Calculated properties

Mn7Pd9 (space group I4/mmm) by HISS → near-Fermi-level density of states (DOS, window half-width ≈ 0.4 eV) 0.176 states/eV per atom, spin polarization near the Fermi level 11.88 %, maximum local spin moment 4.623 μ_B
Hf4FeZn3 (space group P4/mmm), spin-polarized, FM by DFT (PBEsol) → near-Fermi-level density of states (DOS, window half-width ≈ 0.4 eV) 0.537 states/eV per atom, spin polarization near the Fermi level 13.15 %, maximum local spin moment 0.848 μ_B, Voigt–Reuss–Hill shear modulus 50.66 GPa, E_VRH 135.1 GPa, elastic constant C11 187.4 GPa
Nb3VSe10 (space group Pm) by rev-vdW-DF2 → near-Fermi-level density of states (DOS, window half-width ≈ 0.4 eV) 0.271 states/eV per atom
Sn3Ti2Se7Te3 (space group P3m1) by rSCAN → near-Fermi-level density of states (DOS, window half-width ≈ 0.4 eV) 0.342 states/eV per atom
CuAl2O4 (space group Fd-3m), -1% uniaxial strain along [111] by DFT (r2SCAN) (remark: doubtful: the cells may be in different spin or electronic states, so their differences needn't come from the stated change) → near-Fermi-level density of states (DOS, window half-width ≈ 0.4 eV) 0.343 states/eV per atom, spin polarization near the Fermi level -92.88 %, maximum local spin moment 0.698 μ_B
CoNiAl12 (space group P-1), +2.4% uniaxial strain parallel to [001] by hybrid DFT (HSE06) → near-Fermi-level density of states (DOS, window half-width ≈ 0.4 eV) 0.292 states/eV per atom
Co4Pt6Ni2CuAu3 (space group P1) by hybrid DFT (HSE06) → near-Fermi-level density of states (DOS, window half-width ≈ 0.4 eV) 0.301 states/eV per atom, spin polarization near the Fermi level -18.58 %, maximum local spin moment 2.284 μ_B
Ba4ZrTaRu2O12 (space group R-3m) by r²SCAN+D3(BJ) → near-Fermi-level density of states (DOS, window half-width ≈ 0.4 eV) 0.225 states/eV per atom, spin polarization near the Fermi level -99.10 %, maximum local spin moment 0.949 μ_B